Calculated properties

With DFT-r2SCAN, we obtain for a Zn atom (neighbours O at 1.93, 2.10 and 2.13 Å; H at 1.62 Å; nearest metal Zn at 2.87 Å; 1.62 Å from the defect) at an O vacancy holding two H (charge +2; as one H on metal and a hydroxyl; the missing O was bonded to 3 Zn; nearest metals Zn at 1.8 Å, Zn at 2.2 Å, Zn at 2.5 Å, Zn at 3.2 Å and In at 3.7 Å) in InGaZnO$_{4}$ (amorphous, quench rate = 270 K/ps) (remark: such values missed their lab check; a learned potential made the glass; the sign means little, as η is near 1) a ⁶⁷Zn quadrupolar coupling constant C_Q of -27.9 MHz and an EFG asymmetry parameter η of 0.93.